Simulation summary

According to r2SCAN+rVV10, the TaB2(10-11) [P6/mmm]/As2Se3(010) [P21/c] interface (remark: this method failed a lab check: work of separation) has an interface separation energy of 0.961 J/m^2.

According to r2SCAN+rVV10 with HSE06 band edges, a BN(0001) [P63/mmc]/RhF3(0001) [R-3c] stack has a hole barrier from BN into RhF3 of -0.781 eV and an electron barrier from RhF3 into BN of 1.53 eV.

According to r2SCAN meta-GGA, CaCu6Ge2 in Cmcm, #63 has a computed band gap Eg of 0.00 eV.

At the r2SCAN+rVV10 level, I-4 ZnAl2Se4(100) on I-42d SiO2(001) shows a smallest cross-interface atomic separation of 1.68 Å.

According to r2SCAN meta-GGA, Ti5Te4 in I4/m, #87 has a ρ_calc of 5.97 g/cc, an E_hull (compound itself excluded from the hull) of -83 meV/atom, a cohesive energy of 4.40 eV/atom and a DOS at the Fermi level of 0.52 per eV per atom.

According to r2SCAN+rVV10, the LaAlO3(110) [Pm-3m]/Bi2Te3(0001) [R-3m] interface has an interface separation energy of 0.372 J/m^2, a smallest cross-interface atomic separation of 3.17 Å and an interfacial dipole of 0.0677 eV.

According to r2SCAN+rVV10, TiTe3 in P21/m has a work of adhesion to the MgO(001) surface from r2SCAN with the rVV10 van der Waals correction of 0.38 J/m^2 and a r2SCAN+rVV10 interface energy with MgO(001) of 1.09 J/m^2.

According to r2SCAN meta-GGA, Ti2CuGa in P4/mmm, #123 (remark: the magnetic order is undecided) has a net magnetization of 0.45 μ_B/atom.

According to r2SCAN+rVV10, the NiSi(111) [Pnma]/TiB(001) [Pnma] interface, fit 2 has an interface separation energy of 4.35 J/m^2, a smallest cross-interface atomic separation of 1.86 Å and a contact potential across the interface of 0.913 eV.

According to r2SCAN+rVV10 with HSE06 band edges, a Ba2In2O5(100) [Ima2]/InP(100) [F-43m] stack has a hole barrier from Ba2In2O5 into InP of -1.66 eV and an electron barrier from InP into Ba2In2O5 of -0.858 eV.

According to r2SCAN+rVV10, the NbSi2(10-10) [P6222]/Rb2CaH4(001) [I4/mmm] interface has a smallest cross-interface atomic separation of 1.97 Å and an interfacial dipole of 2.16 eV.

According to r2SCAN meta-GGA, Li2PtAl in F-43m, #216 has a formation energy from the elements of -0.73 eV/atom.

According to r2SCAN+rVV10 with HSE06 band edges, an Ag3PSe4(010) [Pmn21]/Si(111) [Fd-3m] stack has a hole barrier from Ag3PSe4 into Si of -0.191 eV and an electron barrier from Si into Ag3PSe4 of 0.0212 eV.

According to r2SCAN+rVV10, the LaSeF(10-10) [P63/mmc]/BaHCl(101) [P4/nmm] interface has an interface separation energy of 0.714 J/m^2, a smallest cross-interface atomic separation of 2.38 Å and an interfacial dipole of -0.375 eV.

At the r2SCAN+rVV10 level, the VNi3(001) [I4/mmm]/NaF(100) [Fm-3m] interface shows a smallest cross-interface atomic separation of 2.18 Å and an interfacial dipole of 3.79 eV.

According to r2SCAN+rVV10, the Nb(110) [Im-3m]/Al2O3(100) [C2/m] interface (remark: this method failed a lab check: work of separation) has an interface separation energy of 1.37 J/m^2.

At the r2SCAN meta-GGA level, SrCd4Sn2 in Cmmm shows an average volume per atom of 26.3 A^3/atom.

According to r2SCAN+rVV10, the Cu2GeTe3(121) [Imm2]/Al4CO4(010) [Cmc21] interface has a smallest cross-interface atomic separation of 1.93 Å and an interfacial dipole of -1.31 eV.

According to r2SCAN+rVV10 with HSE06 band edges, a CuInTe2(110) [I-42d]/PbS(110) [Fm-3m] stack has a hole barrier from CuInTe2 into PbS of 0.162 eV and an electron barrier from PbS into CuInTe2 of 0.549 eV.

At the r2SCAN+rVV10 level, the Cu2SiS3(010) [Cc]/MoTe2(0001) [P63/mmc] interface, fit 2 shows an interface separation energy of 0.256 J/m^2, a smallest cross-interface atomic separation of 3.52 Å and an interfacial dipole of 0.00347 eV.

According to r2SCAN+rVV10 with HSE06 band edges, Im-3m Na(110) on Cmc21 Si2N2O(110) (remark: this method failed a lab check: a barrier's change between two metals on one substrate) has a barrier height ΦBn of 3.73 eV and a barrier height ΦBp of 2.92 eV.

According to r2SCAN+rVV10 with HSE06 band edges, In(101) on ZnO(11−20) (wurtzite structure) has a barrier height ΦBn of -0.0420 eV. In the lab, In on ZnO shows a Schottky barrier for electrons of 0.3 eV (300 K).

According to r2SCAN+rVV10, C2/m Nb6C5(021) on Fm-3m TaN(100) has an interface separation energy of 2.70 J/m^2, a smallest cross-interface atomic separation of 2.12 Å and a contact potential across the interface of 0.263 eV.

According to r2SCAN+rVV10 with HSE06 band edges, a W(111) contact to monolayer BiOCl (remark: this method failed a lab check: a barrier's change between two contacts, against spectra) has a barrier height ΦBp of 4.05 eV.